Computed values

aminated monoclinic HfO₂(001) surface with 3.8 NH₂ and 3.8 OH groups per nm² (all in bridging sites), reaction N-H* + HfCl4 → N-HfCl3* + HCl at a full inhibitor layer of butanethiol (bound by BuSH + NH2* → C4H9S* + NH3; 3.8 per nm²), less one molecule per cell,, in-plane cell area 1.06 nm² / r2SCAN+rVV10 (remark: an unconfirmed saddle; the slab has a lower form) / transition-state H–Cl distance (reacting atoms): 1.31 angstrom / transition-state Hf–N distance (reacting atoms): 2.11 angstrom / transition-state N–H distance (reacting atoms): 2.02 angstrom / transition-state Hf–Cl distance (reacting atoms): 3.79 angstrom